We ran r²SCAN ΔSCF on r²SCAN+rVV10 geometries on an F atom (bonded to Si) of intact adsorbed SiF4 on amorphous Al₂O₃ bearing 7.2 fluorine atoms per square nanometer (adsorbed at an areal density of 0.90/nm²) (remark: its lab check passed, but had no case like this; one small patch, and a learned potential made the glass; the surface is metastable, as it has a lower form; at best metastable, as a reacted form is lower; a bond of the surface opens) and found that its F 1s BE (vs. E_vac of the adsorbate-free surface, one-point calibration to experiment) is 693.32 eV.

We ran r²SCAN ΔSCF on r²SCAN+rVV10 geometries on an F atom (bonded to 2 Hf of the surface) of the adsorbed product of the step MoF6 → MoF5* + F* on clean monoclinic HfO₂(1̄11) slab (adsorbed at an areal density of 0.76/nm²) (remark: its lab check passed, but had no case like this; the product may have lower forms) and found that its F 1s BE (vs. E_vac of the adsorbate-free surface, one-point calibration to experiment) is 690.28 eV.